DFT (r2SCAN) gives WMo (space group Cmmm) (+1% biaxial strain in the (001) plane) (remark: doubtful: the k-mesh, or the interpolation on it, may be too coarse) a mean density of states in a window of roughly ±0.2 eV centred on EF of 0.486 states/eV per atom.

DFT-PBEsol predicts that ordered Hf0.5Ti0.5Se2 (space group P-4m2) has a mean density of states in a window of roughly ±0.2 eV centred on EF of 0.117 states/eV per atom.

DFT-PBE gives the molybdenum nitride Mo2N (space group R-3m) (+0.75% uniaxial strain along [0001]) a mean density of states in a window of roughly ±0.2 eV centred on EF of 0.565 states/eV per atom and an average band velocity magnitude at EF of 4.072 10⁵ m/s.

DFT (LDA) predicts that C40 TaSi2 (space group P6_422) (-2.25% biaxial strain in the (11-20) plane) has a mean density of states in a window of roughly ±0.2 eV centred on EF of 0.317 states/eV per atom.

DFT (LDA) predicts that 2H-Ag (started as hcp) has a mean density of states in a window of roughly ±0.2 eV centred on EF of 0.286 states/eV per atom and an average band velocity magnitude at EF of 12.91 10⁵ m/s.

DFT-PBE predicts that WC-type NbN (space group P-6m2) (+2% biaxial strain in the (0001) plane, other dimensions held) has a mean density of states in a window of roughly ±0.2 eV centred on EF of 0.125 states/eV per atom, an elastic strain energy of 19.23 meV atom⁻¹ and a mean in-plane stress σ∥ (positive = tensile) of 14.12 GPa.

vdW-DF-C09 gives AgCuNiSn (space group Pmm2) (+1.5% uniaxial strain along [001]) a mean density of states in a window of roughly ±0.2 eV centred on EF of 0.442 states/eV per atom.

DFT-PBEsol gives the Re-Cu-Al compound Re2CuAl (space group Pmmm) a mean density of states in a window of roughly ±0.2 eV centred on EF of 0.875 states/eV per atom and an average band velocity magnitude at EF of 4.564 10⁵ m/s.

DFT (LDA) predicts that Se (space group Pbam) has a mean density of states in a window of roughly ±0.2 eV centred on EF of 0.479 states/eV per atom.

vdW-DF-cx gives Ga3AlN2AsP (space group Cm) (+1.5% biaxial strain in the (010) plane) a mean density of states in a window of roughly ±0.2 eV centred on EF of 0.099 states/eV per atom.

DFT-PBE gives FeCoAgPb (space group F-43m) (on the lattice of FeCoCuPb) (remark: doubtful) a mean density of states in a window of roughly ±0.2 eV centred on EF of 0.458 states/eV per atom and an electron spin polarization in an energy window around EF of -16.57 %.

DFT (r2SCAN) predicts that BaAl4 (space group I4/mmm) (+4.5% biaxial strain in the (001) plane, other dimensions held) has a mean density of states in a window of roughly ±0.2 eV centred on EF of 0.299 states/eV per atom, an elastic strain energy of 32.02 meV atom⁻¹ and a mean in-plane stress σ∥ (positive = tensile) of 4.383 GPa.

AM05 gives gamma-Nb4N3 (space group I4/mmm) (+3% biaxial strain in the (001) plane, other dimensions held) a mean density of states in a window of roughly ±0.2 eV centred on EF of 0.433 states/eV per atom.

DFT-PBEsol predicts that Pd4GePb (space group P-6m2) has a mean density of states in a window of roughly ±0.2 eV centred on EF of 0.517 states/eV per atom.

rev-vdW-DF2 predicts that the calcium gallium germanide Ca2GaGe (space group Amm2) has a mean density of states in a window of roughly ±0.2 eV centred on EF of 0.310 states/eV per atom and an average band velocity magnitude at EF of 4.308 10⁵ m/s.

DFT (LDA) predicts that Fe2SSe (space group P-6m2) (at 4 GPa) has a mean density of states in a window of roughly ±0.2 eV centred on EF of 0.895 states/eV per atom and an average band velocity magnitude at EF of 2.814 10⁵ m/s.

DFT (LDA) predicts that the zirconium tantalum silicide ZrTa2Si6 (space group C222) has a mean density of states in a window of roughly ±0.2 eV centred on EF of 0.207 states/eV per atom.

DFT-PBE predicts that PbSiGe2 (space group P-4m2) has a mean density of states in a window of roughly ±0.2 eV centred on EF of 0.085 states/eV per atom.

DFT-PBEsol predicts that GaAlTe3 (space group Imma) has a mean density of states in a window of roughly ±0.2 eV centred on EF of 0.291 states/eV per atom.

PBE+D3(BJ) predicts that the zirconium platinum selenide ZrPtSe4 (space group P-3m1) has a mean density of states in a window of roughly ±0.2 eV centred on EF of 0.175 states/eV per atom.

rev-vdW-DF2 predicts that HfZr3C3N (space group R3m) (+2.4% biaxial strain in the (0001) plane, other dimensions held) has a mean density of states in a window of roughly ±0.2 eV centred on EF of 0.158 states/eV per atom.

PW91 gives RuCuZn4 (space group P6/mmm) (on the lattice of NiCuZn4) a mean density of states in a window of roughly ±0.2 eV centred on EF of 0.419 states/eV per atom.

DFT (LDA) gives the Zr-Ni compound Zr2Ni (space group I4/mcm) a mean density of states in a window of roughly ±0.2 eV centred on EF of 1.026 states/eV per atom.

DFT (LDA) gives SnGeC3 (space group Cm) a mean density of states in a window of roughly ±0.2 eV centred on EF of 0.057 states/eV per atom.

DFT-PBEsol predicts that the zirconium vanadium carbide Zr4VC5 (space group R-3m) (+1.5% biaxial strain in the (0001) plane) has a mean density of states in a window of roughly ±0.2 eV centred on EF of 0.329 states/eV per atom, an elastic strain energy of 8.243 meV atom⁻¹ and a mean in-plane stress σ∥ (positive = tensile) of 7.255 GPa.

r2SCAN+rVV10 predicts that In3SbTe6 (space group R3m) has a mean density of states in a window of roughly ±0.2 eV centred on EF of 0.204 states/eV per atom.

DFT-PBE gives the lithium zirconium molybdenum oxide Li2ZrMoO4 (space group P-6m2) a mean density of states in a window of roughly ±0.2 eV centred on EF of 0.613 states/eV per atom.

DFT-PBEsol gives a nanosheet of vanadium molybdenum sulfide VMoS4 a mean density of states in a window of roughly ±0.2 eV centred on EF of 0.533 states/eV per atom.

DFT-PBE gives the tantalum germanide Ta3Ge (space group Pm-3m) a mean density of states in a window of roughly ±0.2 eV centred on EF of 0.874 states/eV per atom.

r2SCAN+rVV10 gives ThAl2 (space group P6/mmm) (+2.4% uniaxial strain along [0001], other dimensions held) a mean density of states in a window of roughly ±0.2 eV centred on EF of 0.198 states/eV per atom and an average band velocity magnitude at EF of 4.612 10⁵ m/s.

DFT-PBE predicts that PtNi5Al2 (space group R-3m) (remark: doubtful) has a mean density of states in a window of roughly ±0.2 eV centred on EF of 0.771 states/eV per atom.

DFT (LDA) gives ordered Ta0.5Nb0.5 (space group Cmmm) (on the lattice of TaW) a mean density of states in a window of roughly ±0.2 eV centred on EF of 1.262 states/eV per atom and an average band velocity magnitude at EF of 5.891 10⁵ m/s.